Simulation summary

ωB97M-V/SMD//B3LYP-D4 run on second transition state for cleavage of the Hf–O bond in the HfO2 cluster model Hf(OH)3-OHf(OH)3 by H2PO4⁻ in water, 3 further explicit waters, etchant at 1 mol/L, a path on which the metal first binds the new group; at this point: Hf-O breaks and H transfer finished: Hf-O Wiberg bond order (bond to the leaving group) = 0.13, intrinsic atomic orbital (IAO) charge on the Hf center = 1.75 e, q_IAO(leaving O) = -0.70 e
ωB97M-V/SMD//B3LYP-D4 run on TS3 (Hf(OH)3-OHf(OH)3 + H3PO4, Hf–O cleavage path, HfO2 cluster model, aq.), 4 further explicit waters, etchant at 1 mol/L, a path on which the metal first binds the new group; at this point: Hf-O breaks finished: Hf-O Wiberg bond order (bond to the leaving group) = 0.08, intrinsic atomic orbital (IAO) charge on the Hf center = 1.79 e, q_IAO(leaving O) = -0.69 e